First-principles data

At the r2SCAN level, Co1 Os1 S4 (P21/c) shows a formation enthalpy of -0.5 eV per atom. According to HSE06, Ba2 La1 O6 Ta1 (C2/m) (remark: without LO-TO splitting) has a top zone-centre optical mode of 793 cm⁻¹. According to HSE06, In4 S4 Sn1 (Pa-3) has a theoretical energy band gap of 2.1 eV. At the HSE06 with spin-orbit coupling level, Ag2 Ba1 S4 Sn1 (I222) shows a theoretical energy band gap of 1.3 eV. In the lab, it shows a band gap of 1.88 eV (orthorhombic, single crystal).